Computed values

Formula; Space group; Functional; Bulk modulus B [GPa]
Lu2ZnS4; Pnma; r²SCAN; 74
Sc4Rh5Al; P4/mmm; r²SCAN; 161
Y2GaGe2; P4/mbm; r²SCAN; 74
Y4Ga5Ge2; P2/m; r²SCAN; 78